orthorhombic Be1 Mg1 Se2 (320) [Pna21] | r²SCAN | surface energy 0.46 J/m2
rhombohedral Li1 O6 Sc1 Ti2 (11-20) [R3] | r²SCAN | surface energy 1.31 J/m2
tetragonal I1 La2 Na1 Sb2 Se1 Te1 (001) [P4/nmm] | r²SCAN+rVV10 | surface energy 0.20 J/m2
LaGaTe2 [P21/m], (011) surface | r²SCAN+rVV10 | surface energy 0.56 J/m2
orthorhombic Ni4 Ru1 Y1 (130) [Cmmm] | r²SCAN | surface energy 2.12 J/m2
tetragonal O4 Se1 Zn1 (100) [I-4] | r²SCAN | surface energy 0.41 J/m2
tetragonal Al6 P4 Se8 Si1 Zn3 (110) [I-4] | r²SCAN | surface energy 0.87 J/m2
orthorhombic As1 Rb3 Se4 (111) [Pnma] | r²SCAN | surface energy 0.20 J/m2
monoclinic Ge4 N18 Ti11 (001) [C2/m] | r²SCAN | surface energy 0.09 J/m2
trigonal B1 Te3 W1 (0001) [P-3m1] | r²SCAN+D4 | surface energy 0.14 J/m2
orthorhombic Ga1 Ge1 Na1 O4 (011) [Pna21] | r²SCAN | surface energy 0.94 J/m2
monoclinic Ag3 In2 Mn1 (10-1) [Pm] | PBEsol | surface energy 0.95 J/m2
monoclinic S1 Se2 (310) [C2] | r²SCAN | surface energy 0.07 J/m2
Cu2SiO4 [I41/amd], (101) surface | r²SCAN+U | surface energy 1.30 J/m2
Ba5SrMg2Si4O16 [C2], (001) surface, another cut | r²SCAN (remark: may be polar) | surface energy 1.85 J/m2
Co5NiPt2 [P2/m], (001) surface | r²SCAN | surface energy 1.45 J/m2
orthorhombic Ga2 Ge1 Zr1 (010) [Cmcm] | r²SCAN | surface energy 1.12 J/m2
rhombohedral Cs1 Te2 Zr1 (0001) [R-3m] | r²SCAN+rVV10 | surface energy 0.44 J/m2
CaZrIr4Al3 [P4/mmm], (001) surface | r²SCAN | surface energy 1.21 J/m2
orthorhombic N3 Sr2 Ta1 (110) [Cmcm] | r²SCAN | surface energy 1.02 J/m2
orthorhombic Al2 Mg12 Zn7 (112) [Cmmm] | r²SCAN | surface energy 0.84 J/m2
WSi2 [C2/m], (15-1) surface | r²SCAN | surface energy 2.09 J/m2
CaGeWO6 [Pna21], (110) surface | r²SCAN | surface energy 1.06 J/m2
orthorhombic N10 Ti9 (010) [Cmmm] | r²SCAN | surface energy 1.29 J/m2